Calculated properties

The etch step (*O)2SiF2 + HF(g) + HF(g) → (*O)SiF3 + *OH + HF(g) (HF breaking the Si-O back bond, with a second HF as the proton's relay) on α-quartz SiO2(0001) with 9.7 Q2 silanols (OH groups) per nm² (simulation cell with a 1.44 nm² cross-section parallel to the surface) was studied in rev-vdW-DF2//r²SCAN+rVV10 (remark: not checked against measurements; a better way to the gas may need less), where its energy of the desorbed gaseous product relative to its adsorbed state equals 0.34 eV.